{"formula": "KHg4Sb3", "sg": "R-3m", "xc": "DFT-r2SCAN", "density [g/cm³]": 7.65, "energy above competing phases [meV/atom]": 94, "cohesive energy [eV/atom]": 1.38, "states at Fermi level [per eV per atom]": 0.175}
{"formula": "As₄Cs₃SnTa", "sg": "C222, orthorhombic", "xc": "DFT-r2SCAN", "density [g/cm³]": 4.52, "cohesive energy [eV/atom]": 3.29}
{"formula": "PdPt8Pb", "sg": "I4/mmm", "xc": "DFT-r2SCAN", "density [g/cm³]": 19.48, "energy above competing phases [meV/atom]": 22, "cohesive energy [eV/atom]": 5.30, "states at Fermi level [per eV per atom]": 1.09}
{"formula": "Br₃Hf₂I", "sg": "Cm, monoclinic", "xc": "r²SCAN+rVV10", "density [g/cm³]": 7.41, "energy above competing phases [meV/atom]": 62, "cohesive energy [eV/atom]": 4.40}